First-principles data

crystal	symmetry	case	theory	EA [eV]
ordered ZnGe0.5Si0.5P2	I-4	(1 1 0) face, ZnGeP2-terminated, with ZnSiP2 beneath, from the bulk band edges	DFT (r2SCAN)	4.13
KVO2(SO4)·3H2O	P2_1	(1 0 0) face, O-terminated, with H, 2 O and S beneath, from the bulk band edges	hybrid DFT (HSE06)	4.14